Computed values

MoW3 (Pm-3n); r2SCAN+rVV10; shear modulus: 140 GPa; Young's modulus: 364 GPa